Simulation summary

formula; space group; functional; result
BiAlPd2; #123; r2SCAN meta-GGA; "absolute value of eQV_zz/h at the aluminum nucleus 3.32 MHz; highest NQR transition frequency for Al 0.996 MHz; principal component of the electric field gradient at the bismuth site 11.2 ×10²¹ V/m²; Bi-site field-gradient asymmetry parameter 0.00; absolute value of eQV_zz/h at the bismuth nucleus 114 MHz; highest NQR transition frequency for Bi 19.1 MHz"
VNb3S6; #182; r2SCAN meta-GGA; "absolute value of eQV_zz/h at the sulfur nucleus 4.06 MHz; highest NQR transition frequency for S 2.03 MHz"
KLiZrSe3; P21/m; r²SCAN+rVV10; "absolute value of eQV_zz/h at the lithium nucleus 0.027 MHz; highest NQR transition frequency for Li 0.014 MHz; principal component of the electric field gradient at the zirconium site -3.22 ×10²¹ V/m²; Zr-site field-gradient asymmetry parameter 0.26; absolute value of eQV_zz/h at the zirconium nucleus 13.7 MHz; highest NQR transition frequency for Zr 4.06 MHz"
CrTiNbO6; P42nm; r²SCAN+U; "absolute value of eQV_zz/h at the titanium nucleus 10.5 MHz; highest NQR transition frequency for Ti 2.19 MHz; principal component of the electric field gradient at the niobium site -5.31 ×10²¹ V/m²; Nb-site field-gradient asymmetry parameter 0.46; absolute value of eQV_zz/h at the niobium nucleus 41.1 MHz; highest NQR transition frequency for Nb 6.73 MHz"
Cd2KCsF6; #123; r2SCAN meta-GGA; "absolute value of eQV_zz/h at the potassium nucleus 0.125 MHz; highest NQR transition frequency for K 0.062 MHz; principal component of the electric field gradient at the cadmium site -0.144 ×10²¹ V/m²; Cd-site field-gradient asymmetry parameter 0.00"
Mg2ZrIn; P4/mmm; r2SCAN meta-GGA; "absolute value of eQV_zz/h at the zirconium nucleus 5.40 MHz; highest NQR transition frequency for Zr 1.62 MHz; principal component of the electric field gradient at the indium site 13.1 ×10²¹ V/m²; In-site field-gradient asymmetry parameter 0.00; absolute value of eQV_zz/h at the indium nucleus 244 MHz; highest NQR transition frequency for In 40.7 MHz"
La2RuIr3As4; P-4m2; r2SCAN meta-GGA; "absolute value of eQV_zz/h at the ruthenium nucleus 62.6 MHz; highest NQR transition frequency for Ru 18.8 MHz"
GaSrPO; #186; r2SCAN meta-GGA; "absolute value of eQV_zz/h at the gallium nucleus 14.0 MHz; highest NQR transition frequency for Ga 7.02 MHz; principal component of the electric field gradient at the phosphorus site -5.80 ×10²¹ V/m²; P-site field-gradient asymmetry parameter 0.00; principal component of the electric field gradient at the oxygen site 6.32 ×10²¹ V/m²; O-site field-gradient asymmetry parameter 0.00"
Ba2NiO4; I4/mmm; r²SCAN+U; "absolute value of eQV_zz/h at the nickel nucleus 16.7 MHz; highest NQR transition frequency for Ni 8.37 MHz"
Ga5CoTi; #123; r2SCAN meta-GGA; "absolute value of eQV_zz/h at the cobalt nucleus 7.05 MHz; highest NQR transition frequency for Co 1.51 MHz"
Ir2CrV; #123; r2SCAN meta-GGA; "absolute value of eQV_zz/h at the chromium nucleus 5.06 MHz; highest NQR transition frequency for Cr 2.53 MHz"
RbK2CmV2O8; #164; r2SCAN meta-GGA; "absolute value of eQV_zz/h at the potassium nucleus 1.24 MHz; highest NQR transition frequency for K 0.619 MHz; principal component of the electric field gradient at the vanadium site -2.72 ×10²¹ V/m²; V-site field-gradient asymmetry parameter 0.00; absolute value of eQV_zz/h at the vanadium nucleus 3.42 MHz; highest NQR transition frequency for V 0.732 MHz"